tetragonal silver copper indium sulfide AgCuIn2S4 (space group I-42m); vdW-DF3-opt2 (remark: doubtful: it includes the strain energy of another functional's geometry); E_f: -0.53 eV atom⁻¹
gasparite-(La) (LaAsO4); HSE06; E_f: -2.50 eV atom⁻¹ [experimental value: formation enthalpy = -1556.9 kJ/mol (298 K)]
triclinic Sc4Hf3Zr3Co4 intermetallic (space group P-1); r²SCAN; E_f: -0.16 eV atom⁻¹
BaCa2MgSnSiO8 (space group P3); r²SCAN; E_f: -2.88 eV atom⁻¹
orthorhombic Cr9CoIr2 intermetallic (space group Immm); rMS-RPBEl; E_f: 0.13 eV atom⁻¹
tetragonal Y2Pd5SiGe (space group P4mm); MACE-MPA-0 (machine-learned potential); E_f: -0.90 eV atom⁻¹
tetragonal Ti4Ru5Sn intermetallic (space group P4/mmm); vdW-DF3-opt1 (remark: doubtful: it includes the strain energy of another functional's geometry); E_f: -0.65 eV atom⁻¹
orthorhombic PbClBr (space group Pnma); LDA (remark: doubtful: it includes the strain energy of another functional's geometry); E_f: -1.25 eV atom⁻¹
tetragonal hafnium titanium nitride Hf4TiN4 (space group I4/m); PET-MAD-S 1.6 (machine-learned potential); E_f: -1.76 eV atom⁻¹
monoclinic cadmium niobium oxide Cd2Nb2O7 (space group C2/m); optB88-vdW (remark: doubtful: it includes the strain energy of another functional's geometry); E_f: -2.48 eV atom⁻¹
monoclinic In2Al5GaB2P10 (space group Cm); r²SCAN (remark: doubtful: it includes the strain energy of another functional's geometry); E_f: -0.38 eV atom⁻¹
hexagonal Nb4SnC2P (space group P-6m2); r²SCAN; E_f: -0.73 eV atom⁻¹
tetragonal AlGaTeSe4 (space group I-4); r2SCAN+D3(BJ); E_f: -0.62 eV atom⁻¹
tetragonal Cu4Zn4Al intermetallic (space group I4/mmm); PET-MAD-S 1.6 (machine-learned potential); E_f: -0.09 eV atom⁻¹
monoclinic TiMo2Si2Ge4 (space group C2); PBEsol; E_f: -0.40 eV atom⁻¹
monoclinic TaTiCo3Ru3 intermetallic (space group Pm); PBEsol; E_f: -0.18 eV atom⁻¹
tetragonal TaVMo intermetallic (space group P4/nmm); PBEsol; E_f: -0.08 eV atom⁻¹
SnGeSe3 (space group P21/c); rVV10; E_f: -0.32 eV atom⁻¹
α-VIr (space group Cmmm); PBEsol; E_f: -0.53 eV atom⁻¹
trigonal CoNiCu2 intermetallic (space group P3m1); SevenNet-l3i5 (machine-learned potential); E_f: 0.01 eV atom⁻¹
cubic Ca3Ir4Sn4 intermetallic (space group I-43m); SevenNet-l3i5 (machine-learned potential); E_f: -0.50 eV atom⁻¹
Sr2Sn2ZnCdSb4 (space group Cm); MS-PBEl (remark: doubtful: it includes the strain energy of another functional's geometry); E_f: -0.41 eV atom⁻¹
rhombohedral W3PN2 (space group R32); PET-MAD-S 1.6 (machine-learned potential); E_f: 0.00 eV atom⁻¹
μ-phase Ta7Fe6; MACE-MPA-0 (machine-learned potential); E_f: -0.18 eV atom⁻¹